Simulation summary

Task: estimate the SevenNet-l3i5 (machine-learned potential) result for the (001) surface of La-Ga compound La9Ga4 [I4/m, No. 87] (7.6 Å film).
Answer: surface energy per unit area 0.41 J/m2

Q: What does r2SCAN give for the (11-20) surface of Ru-Rh-Co-Al compound RuRhCoAl3 [P3m1, No. 156] (4.1 Å film)?
A: The surface energy per unit area is 2.36 J/m2.